DFT results

## ordered Sr0.8Ca0.2S(100) surface in I4/mmm, 8.4 Å film
GGA-PBEsol results
electron affinity: 1.99 eV